## mu-Nb$_{6}$Ni$_{7}$ (10$\bar{1}$1) surface, 12.4-Å-thick slab
r2SCAN results
mean distance to the nearest neighbour: 2.505 Å
distance between the film's outermost nuclei: 11.68 Å
shortest distance between two atoms: 2.379 Å

## Co1 Nb1 Ti2 (110) surface [P4/mmm], 6.4-Å-thick slab
r2SCAN results
mean distance to the nearest neighbour: 2.539 Å
distance between the film's outermost nuclei: 4.327 Å
shortest distance between two atoms: 2.362 Å

## Nb2 Pt1, (101) film, ~12 Å thick, outermost Nb replaced by V
PBEsol results
mean distance to the nearest neighbour: 2.618 Å
height between the outermost atoms: 10.08 Å
distance from a replaced site to the nearest atom of the rest of the film: 2.507 Å

## Mg2HgZnS4 [P3m1], (11-20) surface, 4.0 Å film
HSE06 results
mean distance to the nearest neighbour: 2.333 Å
distance between the film's outermost nuclei: 2.348 Å
shortest distance between two atoms: 2.194 Å

## Ag1 F1 Sr1 Te1 (100) surface [P4/nmm], 6.4-Å-thick slab
HSE06 results
mean distance to the nearest neighbour: 2.582 Å
distance between the film's outermost nuclei: 4.896 Å
shortest distance between two atoms: 2.331 Å

## In1 Rh4 Se8 (001) surface [F$\bar{4}$3m], 15.8-Å-thick slab
r2SCAN results
mean distance to the nearest neighbour: 2.464 Å
distance between the film's outermost nuclei: 13.68 Å
shortest distance between two atoms: 2.347 Å

## geikielite (MgTiO3) [R-3], (10-11) surface, 8.3 Å film
HSE06 results
mean distance to the nearest neighbour: 1.852 Å
distance between the film's outermost nuclei: 7.752 Å
shortest distance between two atoms: 1.729 Å

## Au3 V1 (100) surface [P4/nmm], 9.3-Å-thick slab
r2SCAN results
mean distance to the nearest neighbour: 2.629 Å
distance between the film's outermost nuclei: 7.917 Å
shortest distance between two atoms: 2.196 Å

## Br7 Nb3 S1 [P3m1], sheet, 3-layer stack
r2SCAN+D3(BJ) results
mean distance to the nearest neighbour: 2.559 Å
height between the outermost atoms: 16.14 Å
mean spacing of the layers: 6.352 Å

## HfTi4C2N3 [C2/m], (001) surface, 14.5 Å film
r2SCAN results
mean distance to the nearest neighbour: 2.057 Å
distance between the film's outermost nuclei: 13.69 Å
shortest distance between two atoms: 1.881 Å

## Al1 In1 Si2 Sr3 (010) surface [Imm2], 9.5-Å-thick slab
r2SCAN results
mean distance to the nearest neighbour: 2.850 Å
distance between the film's outermost nuclei: 7.691 Å
shortest distance between two atoms: 2.479 Å

## TiPt2Al4 [R-3m], (0001) surface, 13.8 Å film
r2SCAN results
mean distance to the nearest neighbour: 2.547 Å
distance between the film's outermost nuclei: 12.15 Å
shortest distance between two atoms: 2.492 Å